Compound; Space group; System; Method; Remark; Directionally averaged hole effective mass (harmonic mean) [m_0]
ScCu2GaO4; P-3m1; at 6 GPa; DFT (PBE); doubtful; 1.052